First-principles data

ferroelectric LiTaO3 (space group R3c), Al substituting for Ta, 1 in 8
functional: r2SCAN meta-GGA
net spin magnetic moment per cell: 2 μ_B
largest local spin magnetic moment μ_spin: 0.511 μ_B

NaLiSn₂Br₆ (sodium lithium tin bromide) (space group R3, no. 146), Ga dopant on a Sn site (site 1 of 2), sublattice concentration 1/6
functional: DFT (PBEsol)
remark: doubtful: the moment doesn't fit the electron count, so bands are partly filled on this k-mesh
net spin magnetic moment per cell: 0.556 μ_B
largest local spin magnetic moment μ_spin: 0.175 μ_B

PtS (platinous sulfide) (space group P4₂/m, no. 84), B dopant on a Pt site (site 1 of 3), sublattice concentration 1/16
functional: MS-PBEl
net spin magnetic moment per cell: 0.997 μ_B
largest local spin magnetic moment μ_spin: 0.309 μ_B

Ba₂MnO₃ (barium manganese oxide) (space group C2/c, no. 15), S dopant on an O site (site 2 of 4), sublattice concentration 1/12
functional: r2SCAN meta-GGA
remark: not the ground state
net spin magnetic moment per cell: 20 μ_B
largest local spin magnetic moment μ_spin: 4.053 μ_B

Li₂LaAlO₄ (lithium lanthanum aluminum oxide) (space group I-42m, no. 121), Cd dopant on a Li site, sublattice concentration 1/8
functional: WC
net spin magnetic moment per cell: 0.926 μ_B
largest local spin magnetic moment μ_spin: 0.093 μ_B

La-Cr-Ga compound La₂CrGa₆ (space group Fm-3m, no. 225), neutral La vacancy, calculated in a cell of 36 atoms
functional: N12
remark: not the ground state; doubtful
net spin magnetic moment per cell: 0.006 μ_B
largest local spin magnetic moment μ_spin: 0.002 μ_B

CuGaSiO4 (space group I212121), Al substituting for Si, 1 in 4
functional: DFT (PBEsol)
net spin magnetic moment per cell: 1 μ_B
largest local spin magnetic moment μ_spin: 0.227 μ_B

Cs₂MnF₅ (cesium manganese fluoride) (space group P4/mmm, no. 123), Zn dopant on a Mn site, sublattice concentration 1/4
functional: DFT (PBEsol)
remark: not the ground state
net spin magnetic moment per cell: 11 μ_B
largest local spin magnetic moment μ_spin: 3.137 μ_B